* Ta diffusion along the (21-31) twin boundary in hcp Ru: DFT-PBEsol (remark: the same calculation in r2SCAN missed its lab check; may depend on the cell's width) activation energy in the easiest direction minus the bulk value -1.85 eV, ΔQ + E_seg for the direction of lowest activation energy, with ΔQ = Q_gb − Q_bulk -2.49 eV